DFT results

| compound | case | functional | a-axis lattice constant [angstrom] | lattice parameter b [angstrom] | thickness excluding van der Waals radii [angstrom] |
|---|---|---|---|---|---|
| HfSnSe4 | two-dimensional structure | DFT (PBEsol) | 3.690 | 6.665 | 3.179 |